DFT results

Compound	System	Theory	Remark	NQCC C_Q for ¹⁷O [MHz]
melt-quenched amorphous InGaZnO4 (quench rate 3 K/ps)	O atom (bonded to 1 In, 1 Ga and 1 Zn; 3.11 Å from the defect) at interstitial H (charge -1; as H on metal; nearest metals Zn at 1.6 Å, Zn at 1.7 Å, Ga at 2.7 Å, In at 2.9 Å and In at 3.3 Å)	HSE06 on r2SCAN geometries	such values missed their lab check; a learned potential made the glass; usually not the lowest form at this charge	4.68